DFT results

AlSiCN (space group P3m1), (11-20) surface / r²SCAN / surface energy σ: 2.66 J/m^2
perovskite BiRhO3 / r²SCAN / net magnetic moment μ: 0.00 μB per atom
Sc12Ni6Al (space group Im-3) / r²SCAN / density: 4.22 g/cm^3 / energy relative to the most stable decomposition products: 22 meV atom⁻¹ / cohesive energy (E_coh): 4.55 eV atom⁻¹ / DOS at the Fermi level: 0.94 per eV per atom
orthorhombic Y2TiO5, element: O, site: O2 / BSE on r2SCAN / BSE core-exciton binding energy of the first O K-edge peak: 0.9 eV / X-ray linear dichroism (XLD) at the oxygen K edge: 1.83 Mb